First-principles data

Calculations on O interstitial near the Si₄O₅N₂–Si(001) interface (0.1 Å from interface 1 on the amorphous Si₄O₅N₂ side, Fermi level at the Si VBM, O₂ molecules as reference, 2 Si neighbours (q = 0), 2 Si neighbours (q = -2)) with HISS (remark: one site in one model; its rebonding leaves an atom further out short of a bond; not checked against measurements) yield a formation energy of the -1 charge state of 0.15 eV and a formation energy of the -2 charge state of 1.18 eV.
Calculations on the band of the O-H stretch of hydrogen-bonded OH bonded to Si (one mode per cell) at the reacting site after the step O-H* + Hf(OEt)4 → O-Hf(OEt)3* + EtOH on low-cristobalite SiO₂(101) (single-silanol coverage: 4.9 nm⁻²) (simulation cell of 1.6 nm²) with rev-vdW-DF2 (remark: not checked against measurements; the product may have lower forms) yield a surface-normal component of the infrared intensity per cell of 130 km/mol.
Calculations on polar Pca21 HfO₂ containing 6.25 La atoms per 100 cation sites and 1.56 compensating vacancies per 100 O sites (dopants successively filling adjacent cation sheets normal to [001]) (Hf₃₀La₂O₆₃ supercell, cell shape and volume relaxed to zero stress) with r²SCAN+rVV10 yield a mean Bader charge on O atoms of -1.37 e.
With rev-vdW-DF2, we obtain for MoF₆ on clean Ni(111) (adsorbed without dissociation, 1.20/nm²) (remark: the same calculation in r2SCAN+rVV10 missed its lab check) a ΔE_ads (negative means binding) of -1.00 eV.
Calculations on a Be substitutional on Al in alpha-Al₂O₃ (charge +1, spin 1, about C1 symmetry, nucleus: O with 3 Al at 1.81 to 1.86 Å, 2.63 Å from the atom with the most spin) with r²SCAN on HSE06 geometries yield an electric quadrupole interaction constant eQV_zz/h of O-17 of 2.95 MHz and an atomic spin population (Voronoi partitioning) of 0.089 electrons.
With DFT-r2SCAN, we obtain for O impurity diffusion in bulk bcc-Mo (remark: this method missed its lab check) a relative energy of substitutional O, referenced to the most stable O state there of 0.33 eV.
Calculations on Cr on Al's site in rhombohedral LaAlO3 (R-3c) (net spin 2 μB at charge +1 and 3 μB at charge 0) with DFT-r2SCAN yield a mass-weighted lattice relaxation ΔQ between the +1 and 0 charge states of 1.61 amu^½ Å and a maximum atomic displacement between charge states +1 and 0 of 0.08 angstrom.
With harmonic transition-state theory on RPBE//rev-vdW-DF2, we obtain for CH₃C* → CH₃* + C* on Al/Cu-terminated θ-CuAl₂(101) (remark: the surface itself rearranges; a lower minimum than the products' lies just after the saddle) a log10(k_rev/s⁻¹) at 300 °C, per site at unit coverages of -2.1.